Computed values

formula & system & theory & remark & Cl-P bond distance [angstrom] & perpendicular height above the outermost heavy atom of the adsorbate-free substrate [angstrom] \\
\hline
bare CoSi2(111), ending in a Si-Co-Si trilayer & Cl atom (bonded to P; one of 3 alike) of intact adsorbed PCl3, coverage 0.91 per nm² & r2SCAN+rVV10 & at best metastable, as a reacted form is lower & 2.06 & 2.9 \\